Q: What does r²SCAN give for MnAl7Ru8O32 (P-1)?
A: The V/N is 9.8 Å^3/atom.